Simulation summary

| compound | space group | system | method | remark | electron-phonon mass enhancement parameter λ | experiment |
|---|---|---|---|---|---|---|
| hcp magnesium | - | spin-orbit: if heavy | linear response in r2SCAN | - | 0.23 | electron–phonon coupling constant 0.28 (point-contact (transport-like) lambda, free-electron model, point-contact spectroscopy) |
| La3N2S | P-3m1 | - | linear response in r2SCAN | - | 0.32 | - |
| Zr6C2N | C2/m | spin-orbit: if heavy | linear response in r2SCAN | - | 0.61 | - |
| Zr2BS | P6_3/mmc | - | linear response in r2SCAN | - | 0.38 | - |
| NbCuSi | P4/nmm | - | linear response in r2SCAN | - | 0.12 | - |
| Zr3NiC | Cmcm | - | linear response in r2SCAN | - | 0.32 | - |
| Ca2Al3 | R-3m | spin-orbit: if heavy | linear response in r2SCAN | - | 0.27 | - |
| NaBa3O2 | P2_1/m | - | linear response in r2SCAN | relaxed again into space group Cmcm | 0.30 | - |
| NiPd3Si4 | P2_1/m | - | linear response in r2SCAN | - | 0.35 | - |
| yttrium monoxide | R-3m | - | linear response in r2SCAN | - | 0.17 | - |
| Nb2C | P-3m1 | - | linear response in PBEsol | - | 0.41 | - |
| Ti3GeN2 | P6_3/mmc | - | linear response in PBEsol | - | 0.46 | - |